First-principles data

RPBE on r²SCAN+rVV10 geometries run on Pt adatom on free-standing single-layer 1H-MoS2 containing three empty S columns about one ring (remark: the same calculation in r2SCAN+rVV10 missed its lab check) finished: binding energy at the global-minimum site with respect to the free atom, positive if bound = 5.26 eV, saddle-point energy for passing through, measured from the free-atom limit = -4.16 eV, lowest-energy-site energy with respect to an adatom on the pristine monolayer = -3.12 eV, saddle-point energy for permeation through the sheet, relative to an adatom on the pristine sheet = -2.02 eV
PBEsol on rescaled r²SCAN geometries run on cubic Cu in Fm-3m, substitutional S-S pair on Cu sites, 108-site supercell, 3.12 Å apart, on lattice sites 2.53 Å apart, sharing no host neighbours (remark: the same calculation in r2SCAN missed its lab check on indium's pairs in Cu and Ag; the interaction reaches far, so further shells and periodic images may matter) finished: binding energy of the complex (positive if association is favoured) = 0.301 eV
rev-vdW-DF2 on r²SCAN+rVV10 geometries run on Mo/1H-MoS2 free-standing monolayer with one S2 double vacancy, both S atoms of a column removed (one Mo atom) (remark: the same calculation in r2SCAN+rVV10 missed its lab check) finished: binding energy at the global-minimum site with respect to the free atom, positive if bound = 4.19 eV, saddle-point energy for passing through, measured from the free-atom limit = -1.72 eV, lowest-energy-site energy with respect to an adatom on the pristine monolayer = -2.48 eV, saddle-point energy for permeation through the sheet, relative to an adatom on the pristine sheet = -0.01 eV
rev-vdW-DF2 on r²SCAN+rVV10 geometries run on isolated Al atom on suspended defect-free single-layer 2H-MoS2, strained 6% biaxially in tension (remark: the same calculation in r2SCAN+rVV10 missed its lab check) finished: binding energy at the global-minimum site with respect to the free atom, positive if bound = 2.31 eV, saddle-point energy for passing through, measured from the free-atom limit = -0.56 eV
r²SCAN+rVV10 run on isolated platinum atom on a free-standing hexagonal BN monolayer with a divacancy (remark: this method missed its lab check) finished: binding energy at the global-minimum site with respect to the free atom, positive if bound = 8.55 eV, saddle-point energy for passing through, measured from the free-atom limit = -8.15 eV, energy change on moving one Pt atom from the bulk to its most stable site = -2.44 eV, relative energy of the pass-through transition state (zero: Pt atom in its bulk) = -2.04 eV, lowest-energy-site energy with respect to an adatom on the pristine monolayer = -6.85 eV, saddle-point energy for permeation through the sheet, relative to an adatom on the pristine sheet = -6.45 eV
r²SCAN+rVV10 on rev-vdW-DF2 geometries run on single Nb atom on freestanding pristine monolayer NbS2 in the 1H phase (remark: this method missed its lab check; noisy, as this method makes the sheet falsely magnetic) finished: binding energy at the global-minimum site with respect to the free atom, positive if bound = 6.37 eV, saddle-point energy for passing through, measured from the free-atom limit = -3.48 eV
r²SCAN+rVV10 run on isolated Ru atom on suspended defect-free single-layer 2H-MoS2, strained 2% biaxially in tension (remark: this method missed its lab check) finished: binding energy at the global-minimum site with respect to the free atom, positive if bound = 2.97 eV, saddle-point energy for passing through, measured from the free-atom limit = -0.72 eV, energy change on moving one Ru atom from the bulk to its most stable site = 3.71 eV, relative energy of the pass-through transition state (zero: Ru atom in its bulk) = 5.95 eV
r²SCAN+rVV10 run on single Ni atom on freestanding 1H-WSe2 monolayer with one Se vacancy in the top Se layer (remark: this method missed its lab check) finished: binding energy at the global-minimum site with respect to the free atom, positive if bound = 4.34 eV, energy change on moving one Ni atom from the bulk to its most stable site = 0.51 eV, lowest-energy-site energy with respect to an adatom on the pristine monolayer = -1.74 eV
RPBE on rescaled r²SCAN geometries run on cubic Al in Fm-3m, H-O interstitial pair, supercell, N_sites = 108 (remark: not checked against measurements; takes r2SCAN's k-mesh correction, which is too large for this functional) finished: Eb of the most stable configuration found (Eb > 0 for attraction) = 0.108 eV
rev-vdW-DF2 on r²SCAN+rVV10 geometries run on one Ir atom on a free-standing octahedral (1T) TiS2 monolayer missing one S atom from its upper face (remark: the same calculation in r2SCAN+rVV10 missed its lab check) finished: binding energy at the global-minimum site with respect to the free atom, positive if bound = 6.27 eV, saddle-point energy for passing through, measured from the free-atom limit = -4.66 eV, lowest-energy-site energy with respect to an adatom on the pristine monolayer = -0.48 eV, saddle-point energy for permeation through the sheet, relative to an adatom on the pristine sheet = 1.14 eV
RPBE on r²SCAN+rVV10 geometries run on one Sn atom on free-standing nanoporous graphene with a pore made by removing one carbon hexagon, its 6 rim atoms replaced by O (remark: the same calculation in r2SCAN+rVV10 missed its lab check) finished: binding energy at the global-minimum site with respect to the free atom, positive if bound = -0.12 eV, lowest-energy-site energy with respect to an adatom on the pristine monolayer = 0.09 eV
rev-vdW-DF2 on r²SCAN+rVV10 geometries run on Mg/1H-MoSe2 free-standing monolayer with a four-Se vacancy cluster made of two adjacent empty columns (one Mg atom) (remark: the same calculation in r2SCAN+rVV10 missed its lab check) finished: binding energy at the global-minimum site with respect to the free atom, positive if bound = 2.06 eV, saddle-point energy for passing through, measured from the free-atom limit = -1.13 eV, lowest-energy-site energy with respect to an adatom on the pristine monolayer = -1.72 eV, saddle-point energy for permeation through the sheet, relative to an adatom on the pristine sheet = -0.78 eV
rev-vdW-DF2 on r²SCAN+rVV10 geometries run on single Bi atom on free-standing graphene with a C monovacancy (remark: the same calculation in r2SCAN+rVV10 missed its lab check) finished: binding energy at the global-minimum site with respect to the free atom, positive if bound = 4.31 eV, saddle-point energy for passing through, measured from the free-atom limit = 2.85 eV, lowest-energy-site energy with respect to an adatom on the pristine monolayer = -4.13 eV, saddle-point energy for permeation through the sheet, relative to an adatom on the pristine sheet = 3.03 eV
HSE06+rVV10 on r²SCAN+rVV10 geometries run on one Au atom on free-standing nanoporous graphene with a pore made by removing one carbon hexagon, its 6 rim atoms replaced by N (remark: the same calculation in r2SCAN+rVV10 missed its lab check) finished: binding energy at the global-minimum site with respect to the free atom, positive if bound = 2.22 eV, lowest-energy-site energy with respect to an adatom on the pristine monolayer = -1.91 eV
rev-vdW-DF2 on r²SCAN+rVV10 geometries run on one Sb atom on a free-standing 1H-WS2 sheet missing one complete WS_6 trigonal prism (remark: the same calculation in r2SCAN+rVV10 missed its lab check; the empty opening is metastable) finished: binding energy at the global-minimum site with respect to the free atom, positive if bound = 7.26 eV, lowest-energy-site energy with respect to an adatom on the pristine monolayer = -6.97 eV
r²SCAN+rVV10 on rev-vdW-DF2 geometries run on single Fe atom on freestanding monolayer 1H-TaS2 with a V_Ta defect (remark: this method missed its lab check; noisy, as this method makes the sheet falsely magnetic) finished: binding energy at the global-minimum site with respect to the free atom, positive if bound = 8.22 eV, lowest-energy-site energy with respect to an adatom on the pristine monolayer = -4.26 eV
RPBE on r²SCAN+rVV10 geometries run on single Sr atom on free-standing graphene with a V4 pore formed by removing a C atom together with its three nearest neighbours, 6 rim atoms each capped by one H (remark: the same calculation in r2SCAN+rVV10 missed its lab check) finished: binding energy at the global-minimum site with respect to the free atom, positive if bound = 1.65 eV, saddle-point energy for passing through, measured from the free-atom limit = -0.67 eV, lowest-energy-site energy with respect to an adatom on the pristine monolayer = -1.29 eV, saddle-point energy for permeation through the sheet, relative to an adatom on the pristine sheet = -0.31 eV
rev-vdW-DF2 on r²SCAN+rVV10 geometries run on lone Pd atom on free-standing graphene with a single C vacancy, strained by +2% biaxially (remark: the same calculation in r2SCAN+rVV10 missed its lab check) finished: binding energy at the global-minimum site with respect to the free atom, positive if bound = 5.98 eV, saddle-point energy for passing through, measured from the free-atom limit = -3.29 eV, lowest-energy-site energy with respect to an adatom on the pristine monolayer = -4.56 eV, saddle-point energy for permeation through the sheet, relative to an adatom on the pristine sheet = -1.88 eV
rev-vdW-DF2 on r²SCAN+rVV10 geometries run on one Rh atom on a free-standing h-BN monolayer with a four-atom vacancy (one B atom plus its three nearest neighbors removed) (remark: the same calculation in r2SCAN+rVV10 missed its lab check) finished: binding energy at the global-minimum site with respect to the free atom, positive if bound = 4.74 eV, lowest-energy-site energy with respect to an adatom on the pristine monolayer = -3.41 eV
r²SCAN+rVV10 run on one V atom on free-standing pristine monolayer InSe (remark: this method missed its lab check) finished: binding energy at the global-minimum site with respect to the free atom, positive if bound = 2.83 eV, energy change on moving one V atom from the bulk to its most stable site = 2.09 eV
RPBE on r²SCAN+rVV10 geometries run on one Zn atom on free-standing nanoporous graphene with a pore made by removing one carbon hexagon, its 6 rim atoms replaced by O (remark: the same calculation in r2SCAN+rVV10 missed its lab check) finished: binding energy at the global-minimum site with respect to the free atom, positive if bound = -0.09 eV, saddle-point energy for passing through, measured from the free-atom limit = 0.94 eV, lowest-energy-site energy with respect to an adatom on the pristine monolayer = 0.00 eV, saddle-point energy for permeation through the sheet, relative to an adatom on the pristine sheet = 0.84 eV
HSE06+rVV10 on r²SCAN+rVV10 geometries run on lone rhodium adatom on suspended monolayer 1H-MoS2 with one Mo and three of its coordinating S atoms missing, cut from the upper surface (remark: the same calculation in r2SCAN+rVV10 missed its lab check) finished: binding energy at the global-minimum site with respect to the free atom, positive if bound = 6.24 eV, lowest-energy-site energy with respect to an adatom on the pristine monolayer = -3.60 eV
r²SCAN+rVV10 run on lone Mg atom on a free-standing graphene membrane with a 21.8° tilt grain boundary consisting of pentagons and heptagons (remark: this method missed its lab check) finished: binding energy at the global-minimum site with respect to the free atom, positive if bound = 0.16 eV, saddle-point energy for passing through, measured from the free-atom limit = 6.10 eV, energy change on moving one Mg atom from the bulk to its most stable site = 1.65 eV, relative energy of the pass-through transition state (zero: Mg atom in its bulk) = 7.91 eV, lowest-energy-site energy with respect to an adatom on the pristine monolayer = -0.02 eV, saddle-point energy for permeation through the sheet, relative to an adatom on the pristine sheet = 6.24 eV
r²SCAN+rVV10 run on isolated W atom on a suspended pristine InSe monolayer (remark: this method missed its lab check) finished: binding energy at the global-minimum site with respect to the free atom, positive if bound = 3.60 eV, saddle-point energy for passing through, measured from the free-atom limit = -1.06 eV, energy change on moving one W atom from the bulk to its most stable site = 4.76 eV, relative energy of the pass-through transition state (zero: W atom in its bulk) = 7.30 eV
HSE06+rVV10 on r²SCAN+rVV10 geometries run on single Na atom on freestanding pristine monolayer WS2 in the 1H phase (remark: the same calculation in r2SCAN+rVV10 missed its lab check) finished: binding energy at the global-minimum site with respect to the free atom, positive if bound = 0.96 eV, saddle-point energy for passing through, measured from the free-atom limit = 7.88 eV
rev-vdW-DF2 on r²SCAN+rVV10 geometries run on isolated Pd atom on suspended defect-free single-layer 2H-MoS2, strained 6% biaxially in tension (remark: the same calculation in r2SCAN+rVV10 missed its lab check) finished: binding energy at the global-minimum site with respect to the free atom, positive if bound = 2.68 eV, saddle-point energy for passing through, measured from the free-atom limit = -0.31 eV
rev-vdW-DF2 on r²SCAN+rVV10 geometries run on Co on free-standing pristine 1L h-BN under +6% biaxial strain (tensile) (remark: the same calculation in r2SCAN+rVV10 missed its lab check) finished: binding energy at the global-minimum site with respect to the free atom, positive if bound = 0.79 eV, saddle-point energy for passing through, measured from the free-atom limit = 0.91 eV
RPBE on r²SCAN+rVV10 geometries run on one Ru atom on a free-standing 1H-MoSe2 sheet missing one complete MoSe_6 trigonal prism (remark: the same calculation in r2SCAN+rVV10 missed its lab check; includes a lasting relaxation of the sheet; the empty opening is metastable; a lower state that displaces an atom of the sheet isn't counted) finished: binding energy at the global-minimum site with respect to the free atom, positive if bound = 6.44 eV, lowest-energy-site energy with respect to an adatom on the pristine monolayer = -4.53 eV
r²SCAN+rVV10 run on K single atom + V_S(top) + V_S(bottom), nearest pair, in free-standing 1T-PtS2 monolayer (remark: this method missed its lab check; the empty opening is metastable) finished: binding energy at the global-minimum site with respect to the free atom, positive if bound = 3.40 eV, saddle-point energy for passing through, measured from the free-atom limit = 0.34 eV, energy change on moving one K atom from the bulk to its most stable site = -2.47 eV, relative energy of the pass-through transition state (zero: K atom in its bulk) = 1.26 eV, lowest-energy-site energy with respect to an adatom on the pristine monolayer = -1.15 eV, saddle-point energy for permeation through the sheet, relative to an adatom on the pristine sheet = 2.59 eV
HSE06+rVV10 on r²SCAN+rVV10 geometries run on one lead atom on a suspended hexagonal BN single layer with one nitrogen monovacancy (remark: the same calculation in r2SCAN+rVV10 missed its lab check) finished: binding energy at the global-minimum site with respect to the free atom, positive if bound = 2.32 eV, saddle-point energy for passing through, measured from the free-atom limit = 4.21 eV, lowest-energy-site energy with respect to an adatom on the pristine monolayer = -1.82 eV, saddle-point energy for permeation through the sheet, relative to an adatom on the pristine sheet = 4.72 eV
rev-vdW-DF2 on r²SCAN+rVV10 geometries run on one Ir atom on free-standing pristine monolayer 1H-WSe2, at 4% biaxial tension (remark: the same calculation in r2SCAN+rVV10 missed its lab check) finished: binding energy at the global-minimum site with respect to the free atom, positive if bound = 4.69 eV, saddle-point energy for passing through, measured from the free-atom limit = -3.10 eV
HSE06+rVV10 on r²SCAN+rVV10 geometries run on single Rh atom on free-standing graphene with a V4 pore formed by removing a C atom together with its three nearest neighbours, 6 rim atoms each capped by one H (remark: the same calculation in r2SCAN+rVV10 missed its lab check; a lower state that displaces an atom of the sheet isn't counted) finished: binding energy at the global-minimum site with respect to the free atom, positive if bound = 2.57 eV, lowest-energy-site energy with respect to an adatom on the pristine monolayer = -1.30 eV